| Formula | Space group | System | Theory | HSE06 migration barrier of interstitial Cu along the lowest-energy path [eV] |
|---|---|---|---|---|
| LuTi2O5F | Pnma | ion: Cu, by: interstitial, directions: 1 | HSE06 (on a learned potential's structures, which DFT didn't relax again where its forces were small, with any size correction from that potential's own relaxations, and in HSE06's lattice) | 2.04 |